First-principles data

Crystal, Space group, System, Functional, Remark, E_form [eV]
Rh2CuAgAl8, P-1, "neutral O interstitial, 24-atom cell, from the pure elements", N12, doubtful: it includes the strain energy of another functional's geometry, -2.90
K2CdPbO4, P2/m, "neutral H interstitial, 32-atom cell, from the pure elements", r2SCAN+rVV10, doubtful: it includes the strain energy of another functional's geometry, -0.01